According to HSE06 on r2SCAN geometries, an In atom (neighbours O at 2.08, 2.14, 2.21 and 2.29 Å; nearest metal Zn at 2.81 Å; 1.78 Å from the defect) with the most spin in its sphere at an O vacancy (charge +1; the missing O was bonded to 1 In, 1 Ga and 1 Zn; nearest metals In at 1.8 Å, Ga at 2.2 Å, Zn at 2.2 Å, Zn at 2.8 Å and Ga at 3.0 Å) in a-InGaZnO4 cooled at a rate of 3 × 10¹² K/s (remark: not checked against measurements; a learned potential made the glass; it may ionize in a larger cell; this method's Ga and In couplings were 30 to 70% too small in two measured radicals; the isotropic part lacks core polarization; this form is never the stable one in HSE06) has an isotropic ¹¹⁵In hyperfine coupling of 3432 MHz, a principal ¹¹⁵In hyperfine value (smallest in size) of 3378 MHz, a principal ¹¹⁵In hyperfine value (middle in size) of 3382 MHz and a principal ¹¹⁵In hyperfine value (largest in size) of 3538 MHz.
At the DD-r2SCAN level, F on O's site in alpha-quartz SiO2 (P3221) (net spin 1 μB at charge 0 and 0 μB at charge -1, in a metastable form at charge -1) (remark: one charge is never the lowest (negative U); such values missed their lab check) shows a vertical emission energy if radiative (electron capture at charge 0) of 0.88 eV, a vertical photoionization energy (electron release from charge -1) of 4.26 eV, a vertical emission energy if radiative (hole capture at charge -1) of 6.32 eV and a vertical photoionization energy (hole release from charge 0) of 9.70 eV.